Calculations on cesium fluorosilicate (Cs₂SiF₆) (space group No. 225) (ε_biax = -2% in the (111) plane) with PBEsol yield a strain energy per atom of 1.423 meV/atom and an average in-plane normal stress (+ tensile, − compressive) of -0.610 GPa. With r2SCAN, we obtain for HfO2 (space group P42/nmc) (+1.6% uniaxial strain along [110]) a strain energy per atom of 3.930 meV/atom and a uniaxial stress (+ tensile, − compressive) of 7.488 GPa. With LDA, we obtain for SnGeSeTe (space group R3m) (+2% uniaxial strain along [0001]) a strain energy per atom of 1.289 meV/atom and a uniaxial stress (+ tensile, − compressive) of 0.771 GPa. With PBEsol, we obtain for B6PBi3Sb2 (space group P3m1) (+0.8% uniaxial strain along [1-100]) a strain energy per atom of 0.612 meV/atom and a uniaxial stress (+ tensile, − compressive) of 1.396 GPa. With PBEsol, we obtain for CuNb13O33 (space group C2/m) (+4.5% biaxial strain in the (100) plane, other dimensions held) a strain energy per atom of 60.19 meV/atom and an average in-plane normal stress (+ tensile, − compressive) of 12.86 GPa. With MACE-MPA-0 (machine-learned potential), we obtain for Sc₃Ti₅N₈ (space group No. 166) (under uniaxial strain of +1% in the [11̄00] direction) a strain energy per atom of 1.254 meV/atom and a uniaxial stress (+ tensile, − compressive) of 3.897 GPa. Calculations on Os₄FeGa₅ (space group No. 123) (+1.6% biaxial strain in (110), no Poisson relaxation) with PET-OMat-S (machine-learned potential) yield a strain energy per atom of 9.361 meV/atom and an average in-plane normal stress (+ tensile, − compressive) of 6.406 GPa. Calculations on Ca₂Au₅Al₂ (space group No. 123) (ε_biax = +0.5% in the (100) plane) with SevenNet-l3i5 (machine-learned potential) yield a strain energy per atom of 0.158 meV/atom and an average in-plane normal stress (+ tensile, − compressive) of 0.236 GPa.